DFT results

rev-vdW-DF2 gives an ordered monolayer of the amine C8H19N (R-NH2 → RNH2*, R = octyl) on bare Cu(111) (5.21 molecules per nm², 2 per cell) (remark: this kind of calculation missed its lab check; such changes were mostly too negative; not every molecule is bonded to the surface) a change in work function on coating of -1.97 eV.
optB88-vdW on rev-vdW-DF2 geometries gives an ordered monolayer of the silanetriol C10H7F17O3Si (O-H* + R-Si(OH)3 → O-Si(OH)2R* + H2O, R = 1H,1H,2H,2H-perfluorodecyl) on surface-hydroxylated alpha-Al2O3(0001) with bridged OH groups at an areal density of 15.3 nm⁻² (2.56 molecules/nm², 1 per cell) (remark: this kind of calculation missed its lab check; such changes were mostly too negative; the silanes aren't cross-linked) a change in work function on coating (the step in the vacuum level, with no band bending) of 0.49 eV.